Simulation summary

crystal; system; method; remark; mean optical permittivity
P21/c ZrO2 co-doped with 6.25% La on the cation sublattice and 3.12% H on the anion sublattice; stress-free, one quasi-random Zr30La2O62H2 cell; GGA-PBEsol; not checked against measurements; 5.31